Simulation summary

| Crystal | Symmetry | System | Method | Result |
|---|---|---|---|---|
| WMn | Cmm2 | (010) surface, 4.2 Å film | DFT-PBE | density of electronic states g(E) within roughly 0.2 eV on either side of the Fermi level 1.279 states/eV per atom; spin polarization near the Fermi level 3.27 %; largest atomic spin magnetic moment 2.354 μ_B |
| In3Al3AsSb5 | Pmm2, orthorhombic | - | DFT (LDA) | calculated largest energy gap near the Fermi level 0.219 eV; calculated highest occupied to lowest unoccupied eigenvalue gap 0.219 eV |